| crystal | case | method | remark | segregation energy from its most stable site in bulk Mo (negative if bound) (most stable site) [eV] |
|---|---|---|---|---|
| silver at the symmetric [-111] tilt boundary Σ13 (431) of bcc molybdenum | 0.99 solute atoms per nm² | r2SCAN | this method missed its lab check | -0.73 |